First-principles data

| formula | space group | case | measured | theory | remark | result |
|---|---|---|---|---|---|---|
| Nb2 Pt1 | I4/mcm, #140 | - | - | N12-SX | - | N(E) within ~0.2 eV of E<sub>F</sub> 0.528 states/eV per atom |
| Al1 Co3 Sc2 | R-3m, #166 | in the Sc<sub>2</sub>FeCo<sub>3</sub> lattice | - | HSE06 | doubtful: the k-mesh, or the interpolation on it, may be too coarse | elastic stiffness constant C<sub>11</sub> 111.5 GPa; elastic stiffness constant C<sub>12</sub> 161.5 GPa; elastic stiffness constant C<sub>13</sub> 117.7 GPa; elastic stiffness constant C<sub>33</sub> 114.5 GPa; elastic stiffness constant C<sub>44</sub> 14.76 GPa |
| Hf1 Pt1 S3 Te1 | P3m1, #156 | +3% strain applied along the [0001] axis | - | r²SCAN+rVV10 | - | optical absorption threshold at 10 per micron 1.468 eV; reflectivity at 589 nm 36.26 %; real refractive index (589 nm) 3.445; extinction coefficient k at 589 nm 1.364; real refractive index (193 nm) 2.329; extinction coefficient k at 193 nm 1.970 |
| As1 F1 O1 | P2<sub>1</sub>, #4 | initialized in the P1 phase | - | rev-vdW-DF2 | - | ρ 3.693 g/cm3; average nearest-neighbor distance ⟨d<sub>NN</sub>⟩ 1.815 Å; unit cell dimension a 4.002 Å; unit cell dimension b 4.408 Å; unit cell dimension c 5.633 Å; lattice parameter β (conventional cell) 95.86 degrees |
| scheelite-type SrZnF<sub>4</sub> | - | biaxial ε<sub>∥</sub> = +0.5%, (100) plane | unstrained SrZnF4 (I41/a): refractive index = 1.455 (at 589 nm, mean index of uniaxial crystal) | HSE06+BSE | - | binding energy of the lowest zero-momentum exciton 1.656 eV; energy of the lowest optically active exciton 5.913 eV; optical absorption threshold at 10 per micron 5.775 eV; reflectivity at 589 nm 4.225 %; real refractive index (589 nm) 1.517 |
| BiGaTe3 | R3m | - | - | HSE06 | - | N(E) within ~0.2 eV of E<sub>F</sub> 0.551 states/eV per atom |
| GaAlNSb | P3m1 | - | - | PET-MAD-S 1.6 (machine-learned potential) | - | ΔE<sub>f</sub> 0.00 eV atom⁻¹ |
| Ba1 Sb2 Zn1 | I4/mmm, #139 | in the BaZnBi<sub>2</sub> lattice | - | r²SCAN | - | average nearest-neighbor distance ⟨d<sub>NN</sub>⟩ 3.133 Å; average distance from the Sb site to its first coordination shell 3.246 Å |
| B1 Ga2 In1 Sb4 | R3m, #160 | - | - | PBEsol | - | volume 27.3 Å^3/atom |
| Br6 K2 Li1 Sc1 | I4/m, #87 | biaxial ε<sub>∥</sub> = +0.75%, (001) plane | - | r²SCAN | - | E(ε) − E(0) 0.304 meV/atom; mean biaxial stress (tension positive) 0.231 GPa |
| C<sub>7</sub>H<sub>8</sub>O<sub>2</sub>Te | P-1, #2 | - | - | HSE06+D3 | - | computed electronic band gap 2.99 eV |
| Cs2 Cu1 K1 Rb2 Sb2 | R-3m, #166 | biaxial ε<sub>∥</sub> = +1%, (10-10) plane | - | r²SCAN | - | computed electronic band gap 1.15 eV |
| Ag7 Ga1 | Fmmm, #69 | - | - | GFN1-xTB (tight binding) | - | VRH shear modulus G 19.52 GPa; polycrystalline Young's modulus (Hill) 54.94 GPa; ν (Hill average) 0.407; aggregate compressional wave velocity V<sub>P</sub> 3.679 km/s; transverse acoustic velocity v<sub>T</sub> in polycrystalline form 1.455 km/s; Debye temperature from elastic constants 185.4 K |
| Ag2 Mn1 S6 Sb2 | C2/m, #12 | - | - | r²SCAN | - | ΔE<sub>f</sub> -0.37 eV atom⁻¹ |
| BaMn2Sn2 | I4/mmm | - | - | r²SCAN | - | ΔE<sub>f</sub> -0.45 eV atom⁻¹ |
| Mo1 S2 Se2 Ti1 | P3m1, #156 | -1.5% strain applied along the [11-20] axis | - | GFN1-xTB (tight binding) | doubtful: it relaxed to a cell whose proportions differ from the given one's by over 8% | E(ε) − E(0) 1.326 meV/atom; tension-positive uniaxial stress -1.638 GPa |